Computed values

Within r²SCAN+rVV10 on rescaled r²SCAN geometries, the bound B–vacancy pair, with the vacancy on the V site, in hexagonal vanadium aluminium carbide (V2AlC) (space group P63/mmc) (remark: not checked against measurements) is found to have a log10 of the vacancy-to-host-atom ratio at which half of the boron is trapped at 100 °C of -25.2, a log10 of the vacancy-to-host-atom ratio at which half of the boron is trapped at 400 °C of -13.9 and a log10 of the vacancy-to-host-atom ratio at which half of the boron is trapped at 800 °C of -8.7.

the second transition state in the aqueous cleavage of the Hf-O bond of Hf(OSiH3)2(OH)-OSiH3 (a cluster model of a silicate of Hf) by F⁻ (3 further explicit waters, etchant at 1 mol/L, a path on which the metal first binds the new group; at this point: 2 H transfers) was studied in ωB97M-V/SMD//B3LYP-D4, where its Wiberg index of the scissile Hf–O bond to the leaving group equals 0.38, its IAO partial charge of the central Hf equals 1.70 e and its q_IAO(leaving O) equals -0.92 e.

Within rev-vdW-DF2, the band of the bend of CH bonded to two C and Ru (the 5th highest in wavenumber of 5 such; one mode per cell) at the reacting site after the step Si-H* + Ru(EtCp)(dmpd) → Si-Ru(EtCp)* + Hdmpd (dmpd = 2,4-dimethylpentadienyl) on H-passivated Si(100)-2×1 surface made up of H–Si–Si–H dimers (lateral cell size 1.2 nm²) (remark: the product may have lower forms) is found to have a harmonic vibrational wavenumber ν̃ of 780 cm^-1.

A C atom (bonded to H and 2 C, and to Ga of the surface) of intact adsorbed Pt(MeCp)Me3 on clean GaN(10-10) (coverage = 1.01/nm2) was studied in HSE06 ΔSCF on r²SCAN+rVV10 geometries (remark: not checked against measurements; partly dissociated, with a bond stretched by over 18%; at best metastable, as a reacted form is lower), where its core-level C 1s binding-energy shift (relative to C bonded to H, 2 C and Pt in gaseous Pt(MeCp)Me3, 1.41, 1.43 and 2.33 Å from its heavy neighbours) equals -1.35 eV.

Within r²SCAN, V_As near the interface of Al2O3 with cation-terminated In0.5Ga0.5As(001) (In0.5Ga0.5As side of interface 1 (upper cation-terminated (001) face, against Al2O3), 4.9 Å deep, coordinated by 2 Ga + 2 In) (remark: one site in one model; one charge is only metastable; includes a wider rearrangement of the stack; the same calculation in HSE06 missed its lab check) is found to have a (+1/-1) charge transition level above the VBM of In0.5Ga0.5As of 0.50 eV and a (-1/-2) charge transition level above the VBM of In0.5Ga0.5As of 0.88 eV.

Within harmonic transition-state theory on rev-vdW-DF2, the H2O* → OH* + H* step on ruthenium(10-15) carrying 2.4 preadsorbed N,N'-dimethylacetamidinate (Me-amd) ligands per nm² (1.69 nm² cell, Me-amd: N,N'-dimethylacetamidinate) (remark: this method missed its lab check on clean surfaces' barriers; any barrier to entering the layer is left out) is found to have a log10 of the reactive uptake coefficient at 300 °C, excluding site blocking by the layer of -1.9.

An ordered monolayer of the amine C18H39N (R-NH2 → RNH2*, R = octadecyl) on bare Rh(111) (4.02 molecules per nm², 1 per cell) was studied in optB88-vdW on rev-vdW-DF2 geometries (remark: this kind of calculation missed its lab check; such changes were mostly too negative; noisy by about 0.05 eV), where its ΔWF upon coating equals -2.87 eV.

the aqueous species Ba(C2H4O7P2)(H2O)4²⁻ (distorted capped trigonal prismatic, singlet, ligand bound by 3 phosphoryl O, protonated at alcohol O; ligand, in any protonation state: 1-hydroxyethane-1,1-diphosphonate) was studied in B3LYP-D4/C-PCM with no outer waters, where its minimum Ba–O(phosphoryl) bond distance equals 2.636 Å, its longest bond from Ba to a ligand phosphoryl O equals 2.816 Å, its min. Ba–water bond length equals 2.794 Å and its longest Ba–O(H2O) bond equals 2.974 Å.